We ran HSE on lanthanum-site vanadium in anti-ThCr2Si2-type La2BiO2 (1 out of 10) and found that its substitution energy E_sub is 3.36 eV.